## Fe4Rh2Ir3 [C2/m]
r2SCAN meta-GGA results
total DOS at the Fermi energy calculated with SOC: 0.64 per eV per atom
E_coh (SOC): 5.47 eV atom⁻¹

## Rh5Pt6Cu [Immm]
r2SCAN meta-GGA results
total DOS at the Fermi energy calculated with SOC: 1.40 per eV per atom
E_coh (SOC): 5.13 eV atom⁻¹

## AgInPoSe [I212121]
r2SCAN+rVV10 results
total DOS at the Fermi energy calculated with SOC: 0.002 per eV per atom

## Pt5Ge2 [P4/mmm]
r2SCAN meta-GGA results
total DOS at the Fermi energy calculated with SOC: 0.15 per eV per atom